Relaxed structures from a DFT study of the gas-phase ligand exchange W((CH3)3CN)2(N(CH3)2)2 + BH3 → WH((CH3)3CN)2(N(CH3)2) + BH2N(CH3)2

They can include metastable forms and fragments. Learned potentials proposed many of the starting structures.

The products' complex (1 B, 12 C, 33 H, 4 N and 1 W atoms, singlet), relaxed in ωB97X-D3(BJ):
51
pbc="F F F"
W -0.33 0.312 -0.462
C -0.748 -3.647 -1.53
H -1.721 -3.668 -1.015
H -0.365 -4.678 -1.6
H -0.905 -3.261 -2.548
C 0.238 -2.749 -0.769
C 0.437 -3.264 0.663
H 1.113 -2.596 1.217
H 0.871 -4.277 0.654
H -0.524 -3.305 1.197
C 1.583 -2.686 -1.504
H 2.027 -3.691 -1.594
H 1.446 -2.267 -2.513
H 2.283 -2.037 -0.958
N -0.319 -1.416 -0.704
C 2.995 0.127 1.523
H 2.327 0.108 2.398
H 2.962 -0.864 1.045
H 4.023 0.313 1.873
C 2.547 1.21 0.532
C 3.431 1.187 -0.723
H 3.373 0.203 -1.212
H 3.09 1.946 -1.443
H 4.482 1.393 -0.461
C 2.603 2.595 1.195
H 1.958 2.623 2.087
H 2.254 3.367 0.492
H 3.632 2.841 1.504
N 1.192 0.938 0.126
C -2.05 2.76 -1.293
H -3.031 3.251 -1.417
H -1.447 2.914 -2.202
H -1.536 3.244 -0.453
N -2.227 1.325 -1.037
C -2.881 0.702 -2.196
H -2.947 -0.382 -2.047
H -3.902 1.104 -2.322
H -2.3 0.899 -3.111
C -1.812 -0.515 2.121
H -2.157 -1.366 1.525
H -2.561 -0.301 2.903
H -0.858 -0.779 2.605
N -1.641 0.659 1.252
C -1.212 1.8 2.078
H -0.293 1.55 2.628
H -1.005 2.677 1.454
H -2.011 2.065 2.791
B -2.915 0.979 0.345
H -0.049 0.789 -2.103
H -3.561 1.911 0.792
H -3.56 -0.039 0.219

The reactants' complex (1 B, 12 C, 33 H, 4 N and 1 W atoms, singlet), relaxed in ωB97X-D3(BJ):
51
pbc="F F F"
W -0.4 -0.597 -0.388
C -0.194 2.991 0.834
H -0.126 4.089 0.89
H 0.794 2.567 1.065
H -0.904 2.646 1.601
C -0.653 2.54 -0.56
C -2.035 3.128 -0.879
H -2.381 2.779 -1.865
H -2.772 2.811 -0.125
H -2 4.229 -0.889
C 0.367 2.97 -1.624
H 0.048 2.628 -2.62
H 0.47 4.067 -1.647
H 1.351 2.526 -1.411
N -0.748 1.102 -0.589
C 3.085 -1.994 1.246
H 2.484 -2.755 1.767
H 3.294 -2.359 0.228
H 4.044 -1.879 1.778
C 2.326 -0.66 1.191
C 2.039 -0.156 2.612
H 2.978 0.043 3.153
H 1.45 0.773 2.577
H 1.467 -0.908 3.178
C 3.14 0.38 0.408
H 2.603 1.339 0.376
H 4.124 0.543 0.876
H 3.293 0.04 -0.628
N 1.075 -0.873 0.506
C -0.677 -0.73 -3.374
H -1.147 0.243 -3.178
H -0.017 -0.627 -4.257
H -1.478 -1.449 -3.637
N 0.084 -1.161 -2.218
C 0.84 -2.373 -2.466
H 0.181 -3.247 -2.641
H 1.481 -2.255 -3.361
H 1.485 -2.604 -1.607
C -1.447 -1.79 2.317
H -0.663 -2.52 2.082
H -1.041 -1.048 3.021
H -2.294 -2.315 2.793
N -1.893 -1.131 1.086
C -2.953 -0.159 1.369
H -3.297 0.295 0.433
H -2.576 0.637 2.03
H -3.807 -0.66 1.858
B -2.237 -2.121 -0.077
H -3.154 -2.883 0.093
H -2.438 -1.378 -1.054
H -1.171 -2.733 -0.274

An intermediate (1 B, 12 C, 33 H, 4 N and 1 W atoms, singlet), relaxed in ωB97X-D3(BJ):
51
pbc="F F F"
W -0.421 0.278 -0.058
C 3.373 0.041 -0.306
H 4.406 -0.006 -0.687
H 3.364 0.651 0.611
H 3.05 -0.977 -0.044
C 2.429 0.643 -1.355
C 2.381 -0.247 -2.605
H 3.376 -0.318 -3.072
H 2.044 -1.261 -2.338
H 1.672 0.162 -3.341
C 2.882 2.062 -1.727
H 3.894 2.049 -2.162
H 2.896 2.707 -0.834
H 2.191 2.503 -2.462
N 1.098 0.724 -0.808
C 1.136 -2.067 2.597
H 1.99 -1.565 2.117
H 1.495 -2.99 3.08
H 0.738 -1.396 3.374
C 0.052 -2.381 1.557
C -1.155 -3.052 2.23
H -1.942 -3.253 1.486
H -1.574 -2.395 3.008
H -0.864 -4.006 2.698
C 0.611 -3.284 0.449
H -0.158 -3.471 -0.315
H 0.943 -4.251 0.861
H 1.469 -2.798 -0.041
N -0.392 -1.143 0.965
C -1.532 1.61 2.424
H -1.825 0.562 2.57
H -0.926 1.923 3.297
H -2.451 2.23 2.424
N -0.78 1.761 1.195
C -0.303 3.115 0.997
H 0.32 3.442 1.853
H 0.307 3.178 0.086
H -1.139 3.836 0.904
C -2.306 1.939 -1.799
H -1.363 2.139 -2.324
H -3.128 1.967 -2.535
H -2.469 2.722 -1.043
N -2.245 0.62 -1.157
C -3.463 0.354 -0.382
H -3.614 1.141 0.373
H -3.373 -0.616 0.124
H -4.34 0.321 -1.051
B -1.757 -0.556 -2.074
H -2.479 -1.521 -2.002
H -0.641 -0.944 -1.567
H -1.477 -0.179 -3.186
